DFT results

DFT-HSE06 gives ScAuSe₂ in R-3m (remark: doubtful: it includes the strain energy of another functional's geometry) a formation energy of -0.99 eV/atom.
DFT-r2SCAN gives Ti₂Nb₂MoNi in P4mm ((110)-plane biaxial strain: +1.5%) a density of states within about 0.2 eV of the Fermi level of 0.985 states/eV per atom, an energy relative to the unstrained cell of 2.826 meV/atom and a mean in-plane stress, positive in tension of 2.001 GPa.
MACE-MPA-0 (machine-learned potential) gives YFe₂Al₂ in I4/mmm a bulk modulus of 98 GPa.
DFT-r2SCAN predicts that W₂Ni₆SiGe₃ in I4mm (constrained to the W₂Ru₆SiGe₃ lattice) has a mean distance to the nearest neighbour of 2.527 Å and a mean distance from the Ni site to its first shell of neighbours of 2.759 Å.